Calculated properties

Compound & Space group & Case & Method & Mean density of states in a window of roughly ±0.2 eV centred on E$_{F}$ [states/eV per atom] \\
\hline
monoclinic ScPdAu$_{4}$ & C2/m, monoclinic & (010) surface plane, 8.6 Å thick layer & DFT-r2SCAN & 0.495 \\